formula & symmetry & system & method & remark & ε(0) \\
\hline
GaIn3TeSe2S & Pm, monoclinic & - & r²SCAN & - & 17.1 \\
ZnCd2MgSe4 & Pm, monoclinic & external pressure of 0.5 GPa & GGA-PBEsol & doubtful & 9.6 \\